Formula & Space group & Case & Method & Mean outward displacement of first-shell atoms from the defect site [Å] & Largest displacement of a host atom [Å] \\
\hline
BaGeP2 & I-42d & neutral Ge vacancy, 32-atom cell & r²SCAN & -0.945 & 1.167 \\
indium gallium aluminum arsenide InGa$_{2}$Al$_{5}$As$_{8}$ & Cm & neutral $\mathrm{In_{Ga}}$ center (site 2 of 2), 32 atoms/cell & r²SCAN & 0.127 & 0.160 \\
Mg$_{3}$Y$_{3}$PtPd$_{2}$ intermetallic & P31m & neutral $\mathrm{Pt_{Y}}$ center, 54 atoms/cell & r²SCAN & -0.127 & 0.429 \\
SrSc$_{2}$In$_{3}$ intermetallic & P4/mmm & neutral $\mathrm{v_{Sc}}$ center, 24 atoms/cell & r²SCAN & -0.092 & 0.424 \\